First-principles data

Q: What does PBEsol on r²SCAN geometries give for the point defect Be_Al in platinum dialuminide in Fm-3m, #225 (chemical potentials bounded by the elemental phases or spontaneous vacancy formation, competing compounds not considered) (remark: not checked against measurements)?
A: The solution energy (Pt-rich, Be from bulk Be) is -0.07 eV and the solution energy (Al-rich, Be from bulk Be) is 1.22 eV.

Q: What does DD-PBE0 on r²SCAN geometries give for amorphous Y2O3 with one added Co atom (q = 0 e, averaged over the simulation cells) (remark: not checked against measurements; a learned potential made the glass)?
A: The barrier to migrate 10 Å from its lowest site is 2.54 eV.

Task: estimate the r²SCAN+rVV10 result for CF3 adsorbed at the bare (-111) face of monoclinic HfO2 (adsorbed without dissociation, 0.76/nm²).
Answer: net Bader charge on the adsorbate 0.54 e, vacuum level shift on adsorption 0.11 eV and magnitude of the adsorbate's Hirshfeld spin moment 0.01 μB

Q: What does HSE06 ΔSCF on r²SCAN geometries give for the As_N–Cd_Ga complex in gallium nitride (charge +1, atom: Ga with 3 N at 1.91 to 1.95 Å and 1 As at 2.30 Å, 2.3 Å from the defect) (remark: such values missed their lab check, which had only other elements)?
A: The core-level Ga 2p binding-energy shift (relative to the perfect crystal) is 0.54 eV.

Q: What does HSE06 on r²SCAN+rVV10 geometries give for antipolar orthorhombic (Pbca) Hf0.75Zr0.25O2 with La on 6.25% of the cation sites and compensating vacancies on 1.56% of the O sites (stress-free, one quasi-random Hf23Zr7La2O63 cell) (remark: not checked against measurements)?
A: The theoretical band gap (counting any defect levels) is 5.19 eV.

Task: estimate the optB88-vdW on rev-vdW-DF2 geometries result for an ordered monolayer of the carboxylic acid C7HF5O2 (R-COOH → RCOO* + H*, R = pentafluorophenyl, H* on a surface anion) on adsorbate-free anatase TiO2(101) (remark: not checked against measurements; a small difference, which magnifies errors).
Answer: reaction energy per added molecule (on going from 2.07 to 2.58 per nm², negative if favourable) -2.6 eV and reaction energy per added molecule (on going from 2.58 to 3.45 per nm², negative if favourable) -2.0 eV

Q: What does DFT-HSE06 give for the C_O–Cl_O complex in monoclinic gallium oxide (charge 0, spin 1/2, on the O site with 3 Ga at a mean 1.91 Å and the O site with 4 Ga at a mean 2.01 Å, about Cs symmetry, nucleus: O with 3 Ga at 1.83 to 1.96 Å, 2.85 Å from the atom with the most spin, mean of 2 alike) (remark: this charge is never the stable one)?
A: The isotropic ¹⁷O hyperfine coupling a is -18.8 MHz, the axial ¹⁷O hyperfine coupling b (A∥ = a + 2b) is -4.25 MHz, the quadrupole coupling eQVzz/h of ¹⁷O is 6.51 MHz, the field-gradient asymmetry η is 0.10, the net spin on the atom (in its Voronoi cell) is 0.026 electrons and the net s spin on the atom (in its PAW sphere) is 0.002 electrons.

Task: estimate the DFT-HSE06 result for near-interfacial In_i defect in an a-Al2O3/a-InGaZn4O7 stack (1.6 Å into amorphous InGaZn4O7 from interface 2, bonded to 5 O at charge +3 and to 4 O + 1 Zn at charge +1) (remark: one site in one model; one charge is only metastable; the glass itself may hold the carrier; includes a wider rearrangement of the stack; the defect moves or rebonds away from this site; not converged with the cell's size; its depth differs with its charge; this method missed its lab check; includes rebonding).
Answer: vertical level above valence band of amorphous InGaZn4O7 (charge +2 to +3) 1.28 eV, relaxation energy after the vertical transition (charge +2 to +3) 1.59 eV and mass-weighted displacement ΔQ between the charge states (+3/+2) 65.2 amu^½ Å

Task: estimate the HSE06 on r²SCAN geometries result for an In atom (bonded to 6 O at 2.10 to 2.23 Å) in amorphous oxide of In and Zn in the atomic ratio 5:1 (no defects, quench #4) (remark: such values missed their lab check, which had only other elements; a learned potential made the glass; the sign means little, as η is near 1).
Answer: quadrupole coupling C_Q of ¹¹⁵In 108 MHz

Q: What does PBEsol on HSE06 geometries give for the Cl_C–Ti_Si complex in 4H-silicon carbide (4H polytype, charge 0, spin 1/2, on the quasi-cubic site of C and the quasi-cubic site of Si, about Cs symmetry, nucleus: Ti with 4 C at 1.96 to 2.39 Å, 1 Cl at 2.41 Å and 1 Si at 2.64 Å, part of the defect and with the most spin) (remark: the ground state is unsure)?
A: The net spin on the atom (in its Voronoi cell) is 0.594 electrons.

Task: estimate the r²SCAN+rVV10//rev-vdW-DF2 result for CH3CH2OH* → CH3CHOH* + H* on Ru(0001) at a MeCp precoverage of 1.9 nm⁻² (lateral cell area: 1.59 nm²) (remark: the same calculation in rev-vdW-DF2 missed its lab check on clean surfaces' barriers).
Answer: activation barrier from the adsorbed reactant 0.93 eV and reverse activation barrier from the separately adsorbed products 1.22 eV

Task: estimate the HSE06 on r²SCAN geometries result for an O atom (bonded to 2 In, 1 Ga and 1 Zn at 1.98 to 2.24 Å) in amorphous InGaZnO_x (In/Ga/Zn molar ratio 1/3/2) (no defects, quench #6) (remark: such values missed their lab check; a learned potential made the glass).
Answer: quadrupole coupling C_Q of ¹⁷O 3.33 MHz